| Formula | Symmetry | System | Method | Remark | Result |
|---|---|---|---|---|---|
| Ni2Al3 | P-3m1, no. 164 | Ni vacancy (V_{Ni}) diffusion, self-diffusion, element-rich limits from the pure elements or the onset of spontaneous vacancy formation, other compounds neglected | PBEsol on r2SCAN geometries | the same calculation in r2SCAN missed its lab check; the whole cell distorts, so it may depend on the cell's size; diffusion in real samples may be far faster | activation energy of diffusion with equilibrium vacancies, Ni-rich 4.50 eV; activation energy of diffusion with equilibrium vacancies, Al-rich 2.94 eV |
| RhAl | Pm-3m | Pd migration by the vacancy mechanism, on Al's site, paired with a vacancy of Al, rich limits set by the pure elements or spontaneous vacancies, ignoring other compounds | optB86b-vdW on r2SCAN geometries | the same calculation in r2SCAN missed its lab check; may not be converged with the cell's size; an upper bound; diffusion in real samples may be far faster | activation energy of diffusion with equilibrium vacancies, Rh-rich 3.04 eV; activation energy of diffusion with equilibrium vacancies, Al-rich 4.77 eV |